First-principles data

| Compound | Case | Functional | Remark | Standard deviation over samples of the lowest formation energy plus long-range migration barrier (charge +1) [eV] |
|---|---|---|---|---|
| interstitial H in amorphous InGaZnO4 | Fermi level at the conduction band minimum, against ½H2 | r2SCAN meta-GGA | a learned potential made the glass; the activation energy is too high, to judge by measurements | 0.12 |
| interstitial H in non-crystalline In-Ga oxide of metal ratio In:Ga = 2:1 | EF at the CBM, referenced to ½H2 | HSE06 hybrid DFT | a learned potential made the glass; the activation energy is too high, to judge by measurements | 0.10 |